Calculated properties

Calculations on a Be substitutional next to an Al substitutional in cubic diamond (carbon) (charge +1, spin 1, about C3v symmetry, nucleus: C with 3 C at 1.50 to 1.52 Å and 1 Al at 1.96 Å, with the most spin, mean of 3 alike) with r2SCAN on HSE06 geometries (remark: in a test radical the isotropic part was over 25% off the all-electron value) yield an isotropic ¹³C hyperfine coupling constant of 36.3 MHz and a dipolar part of the ¹³C hyperfine interaction, (A∥ − A_iso)/2 of 16.6 MHz.
Calculations on S on C's site next to Ti on Si's site in 4H-SiC (space group P63mc) (4H polytype, charge 0, spin 1, on the quasi-cubic site of C and the quasi-cubic site of Si, about C3v symmetry, nucleus: C with 4 Si at 1.86 to 1.89 Å, 5.31 Å from the atom with the most spin, mean of 3 alike) with DD-PBE0 on HSE06 geometries yield an isotropic ¹³C hyperfine coupling constant of 4.13 MHz, a dipolar part of the ¹³C hyperfine interaction, (A∥ − A_iso)/2 of 0.40 MHz and a ∫(ρ↑ − ρ↓) dV over the atom's Voronoi cell of 0.009 electrons.